DFT results

r2SCAN ΔSCF on r2SCAN+rVV10 geometries predicts that a surface Hf atom (bonded to 6 O, and to S of the adsorbate; 1.1 Å below the adsorbate-free surface's top heavy atom) beside intact adsorbed MeSH on bare monoclinic HfO2(-111) (coverage 0.76 per nm²) (remark: its lab check passed, but had no case like this; at best metastable, as a reacted form is lower; less sure for a transition metal in a compound) has a binding energy offset of the hafnium 4f7/2 photoemission peak from the substrate's own peak of 0.15 eV, a ΔBE_initial(Hf 4f7/2) vs. substrate peak of 0.15 eV and a final-state (screening) contribution to the Hf 4f7/2 binding energy shift from the substrate line of 0.00 eV.